Computed values

third transition state in the aqueous cleavage of the Zr-O bond of ZrF3-OZr(OH)3 (a cluster model of ZrO2) by H2O2 (keeping its O-O bond), 3 further explicit waters, etchant at 1 mol/L, a path on which the metal first binds the new group; at this point: Zr-O forms and H transfer by ωB97M-V/SMD//B3LYP-D4 => Zr-O Wiberg bond order (bond to the leaving group) 0.47, intrinsic atomic orbital charge on the central Zr 1.89 e, intrinsic atomic orbital charge on the leaving O -0.83 e, Zr-O Wiberg bond order (forming bond) 0.42
InP, Li_In center, overall spin moment 0 μB when the defect charge is 0, 1 μB when it is -1 by HSE (remark: one vibration describes it poorly; from an extrapolated curve; such values missed their lab check) => Huang Rhys factor (charge 0, from the geometry of charge -1) 27, Huang Rhys factor (charge -1, from the geometry of charge 0) 87
MoOF* dissociation to MoO* + F* at the (321) surface of molybdenum by harmonic transition-state theory on rev-vdW-DF2 (remark: this method missed its lab check on barriers) => log10 of the forward rate constant in s⁻¹ (200 °C) 8.2, log10 of the forward rate constant in s⁻¹ (300 °C) 9.0, log10 of the forward rate constant in s⁻¹ (400 °C) 9.6, log10 of the backward rate constant in s⁻¹ (300 °C, per site at unit coverages) 4.6
free pair of neutral argon and zinc atoms, pair energy minus the sum of the isolated-atom energies, lowest state found by scalar-relativistic LDA (remark: not checked against measurements) => interaction energy (1.1 Å apart) 52.44 eV, interaction energy (1.2 Å apart) 34.90 eV, interaction energy (1.3 Å apart) 23.25 eV, interaction energy (1.4 Å apart) 15.57 eV, interaction energy (1.5 Å apart) 10.52 eV, interaction energy (1.6 Å apart) 7.211 eV
gaseous BH2Et, name: ethylborane by r2SCAN-D4//ωB97X-D3(BJ) => adiabatic ionization energy 9.85 eV
S-substitutional P in freestanding ML GaS by r2SCAN+rVV10 (remark: such values missed their lab check) => transition level above valence band (+1/0) -0.10 eV, transition level below conduction band (+1/0) 2.91 eV, transition level relative to the vacuum level (+1/0) -6.60 eV, transition level above valence band (0/-1) 1.12 eV, transition level below conduction band (0/-1) 1.69 eV, transition level relative to the vacuum level (0/-1) -5.37 eV
SiCl₂(a) → SiCl(a) + Cl(a) on the Si-terminated (111) face of CoSi₂ by optB88-vdW//rev-vdW-DF2 (remark: the same calculation in rev-vdW-DF2 missed its lab check) => activation barrier from the adsorbed reactant 0.73 eV, energy of the transition state relative to the gas-phase reactant -1.46 eV
hydroxylated monoclinic ZrO2(-111), with 4.5 bridging OH per nm², reaction O-H* + MoO2Cl2 → O-MoO2Cl* + HCl at a full inhibitor layer of bis(dimethylamino)dimethylsilane (bound by SiMe2(NMe2)2 + H* → SiC4H12N* + C2H7N; 2.3 per nm²), 1.33 nm² cell, gas at 10 Pa by transition-state theory on optB88-vdW//r2SCAN+rVV10 (remark: not checked against measurements; an unconfirmed saddle; other bonds change too; the reference layer relaxed to a lower form; with estimated vibrations) => log10 of the net rate per site in s⁻¹, ignoring competing reactions (250 °C) -16.8, log10 of the net rate per site in s⁻¹, ignoring competing reactions (400 °C) -13.4, log10 of the net rate per site in s⁻¹, ignoring competing reactions (550 °C) -11.3
the gas-phase reaction NbCl5(NH2Me) → NbCl5 + MeNH2 by r2SCAN-D4//PBE0-D3(BJ) (remark: not checked against measurements) => bond dissociation enthalpy at 298 K 115.0 kJ/mol
gaseous Ni(CO)⁻, doublet, anion of: carbonylnickel by ωB97X-D3(BJ) => Ni-C distance 1.674 Å
hfac ligand loss from Ru(hfac)(CO)* to give Ru(CO)* and hfac* on Ru(0001), hfac: hexafluoroacetylacetonate by RPBE//rev-vdW-DF2 (remark: the saddle has no imaginary mode on a rigid slab) => activation barrier from the adsorbed reactant 0.66 eV
clean MgO(100), surface Mg atom (bonded to 5 O; 2.2 Å below the adsorbate-free surface's top heavy atom) beside intact adsorbed TiCl4, surface concentration Γ = 0.71 nm⁻² by r2SCAN ΔSCF on r2SCAN+rVV10 geometries (remark: its lab check passed, but had no case like this; its calibration, in a metal, may not carry over; a bond of the surface opens) => core-level Mg 2p3/2 binding energy (from the vacuum level of the adsorbate-free surface, calibrated to one measured line) 53.62 eV
a-SiO₂ slab with 4.1 surface OH per nm², reaction [C5H12O2Si]H* + RuO4 → [C5H12O2Si]ORuO2(OH)* at a full inhibitor layer of trimethoxy(propyl)silane (bound by Si(nPr)(OMe)3 + H* → SiC5H13O2* + CH4O; 2.8 per nm²), less one molecule per cell,, surface cell area 1.45 nm², p = 10 Pa by transition-state theory on optB88-vdW//r2SCAN+rVV10 (remark: not checked against measurements; one patch of a glass that a learned potential made; the slab has a lower form; with estimated vibrations) => Arrhenius activation energy of the reaction from the adsorbed state (250 °C) 0.86 eV, log10 of the rate constant of the reaction from the adsorbed state in s⁻¹ (250 °C) 3.0, log10 of the reverse rate constant in s⁻¹ (250 °C) -3.6, log10 of the reaction probability per collision (250 °C) -6.1
hydrogenated amorphous silicon carbon nitride (SiCN:H) with 39 at.% H (model composition Si₃₆N₂₂C₂₈H₅₄), reaction Si-N + HCl → Si-Cl + H-N of one molecule with one Si-N bond, avg. over 3 typical bond sites by PBE0-D3(BJ) on r2SCAN+rVV10 geometries (remark: the same calculation in r2SCAN+rVV10 missed its lab check on reaction energies; the glass is a bond-switching model; many such bonds gave no path) => reaction energy (from the free gas and the empty glass, negative if favourable) -0.62 eV
breakup of adsorbed BOC(CF₃)(CHC(CF₃)(O)) into surface-bound hfac and one B adatom on the rhodium (111) surface, hfac: hexafluoroacetylacetonate by harmonic transition-state theory on RPBE//rev-vdW-DF2 => log10 of the forward rate constant in s⁻¹ (200 °C) -4.3, log10 of the forward rate constant in s⁻¹ (300 °C) -1.3, log10 of the forward rate constant in s⁻¹ (400 °C) 0.8, log10 of the backward rate constant in s⁻¹ (300 °C, per site at unit coverages) 7.1
AlRu in Pm-3m, stretched along [211], otherwise unconstrained by r²SCAN (remark: run without spin, though a magnetic state lies lower at the highest stress; past the first instability in r2SCAN) => distance between the Ru-Al neighbours that the load stretches most (at 15% tensile strain) 2.920 Å, distance between the Ru-Al neighbours that the load stretches most (at 17.5% tensile strain) 2.986 Å, distance between the Ru-Al neighbours that the load stretches most (at 20% tensile strain) 3.053 Å, distance between the Ru-Al neighbours that the load stretches most (at 22.5% tensile strain) 3.123 Å, distance between the Ru-Al neighbours that the load stretches most (at 25% tensile strain) 3.193 Å, distance between the Ru-Al neighbours that the load stretches most (at 27.5% tensile strain) 3.263 Å
Co(0001) (clean surface), reaction CoCp2 → C10H9Co* + H* (by C-H scission; CoCp2 = bis(cyclopentadienyl)cobalt), 0.84 nm² surface unit cell by r2SCAN+rVV10 (remark: not checked against measurements) => reaction energy (from the separated reactants to the adsorbed products) -1.85 eV
free pair of neutral rubidium and iodine atoms, vs. E_cm, classical scattering on the repulsive part of V(r), lowest state found by scalar-relativistic CCSD(T) (remark: not checked against measurements) => momentum-transfer cross section (at 100 eV) 5.91 Å², momentum-transfer cross section (at 300 eV) 3.53 Å², momentum-transfer cross section (at 1000 eV) 1.88 Å², momentum-transfer cross section (at 3000 eV) 0.985 Å²
host Al-O bond close to the interface of an amorphous Al₂O₃ film on amorphous InGaZn₄O₇, 1.3 Å into the amorphous Al2O3 from interface 2, total charge 0, reaction: Al-O + H2 → Al-H + H-O by RPBE (remark: one path at one site in one model; more than one step, with one saddle converged; not checked against measurements) => forward barrier 2.49 eV, reverse barrier 0.44 eV
H-adsorbed NiAl(110) (θ = 26.0 H/nm², initially adsorbate-free surface), surface unit cell of 0.92 nm² by r2SCAN+rVV10 (remark: a rebuilt layer, which a real surface needn't reach; from a provisional projection) => mean ICOHP of the intact back bonds to Ni before the modification (surface Al bonded to 2 H of the added atoms) -1.40 eV, mean ICOHP of the intact back bonds to Ni after the modification (surface Al bonded to 2 H of the added atoms) -1.29 eV
transition state of the gas-phase silylation Ta((CH3)3CN)(N(CH3)2)3 + SiH4 → Ta((CH3)3CN)(N(CH3)2)2(SiH3) + HN(CH3)2, singlet PES by ωB97X-D3(BJ) => H-N distance (forming bond) 1.23 Å, H-N Mayer bond order (forming bond) 0.44
rhombohedral TiBaO₃, Hf_Ba center, atoms exchanged with reservoirs of the pure elements by r2SCAN with HSE06 band edges (remark: not checked against measurements) => formation energy with Fermi level in mid gap -0.93 eV, most stable charge with Fermi level in mid gap 2 e
phosphosilicate glass with one P to eight Si (modelled as Si32P4O74), one NH3 molecule, at one cell's bottleneck, in a ring of 7 Si, 2 P and 9 O atoms, centred 2.32 Å from the nearest atom of the undisturbed glass, closest contact H to O 2.05 Å by transition-state theory on r2SCAN+rVV10 (remark: not checked against measurements; the glass is a bond-switching model; uncertain by an order of magnitude or more; a real film may be far more permeable) => log10 of the permeability in mol/(m s Pa) (that cell's, dilute gas, 200 °C) -17.3, log10 of the permeability in mol/(m s Pa) (that cell's, dilute gas, 400 °C) -16.7, log10 of the permeability in mol/(m s Pa) (that cell's, dilute gas, 900 °C) -15.9
bare Cu(111), reaction Zr(NMe2)4 → Zr(NMe2)3* + NMe2* (Zr(NMe2)4 = tetrakis(dimethylamido)zirconium), 0.88 nm² cell, gas at 10 Pa by transition-state theory on optB88-vdW//r2SCAN+rVV10 (remark: r2SCAN+rVV10 missed its lab check on sticking probabilities; crowded by its periodic images; the product can fall back, so it assumes a further step that takes 1 s) => log10 of the net rate per site in s⁻¹, ignoring competing reactions (150 °C) -1.3, log10 of the net rate per site in s⁻¹, ignoring competing reactions (250 °C) -3.7, log10 of the net rate per site in s⁻¹, ignoring competing reactions (350 °C) -5.9, log10 of the net rate per site in s⁻¹, ignoring competing reactions (450 °C) -7.4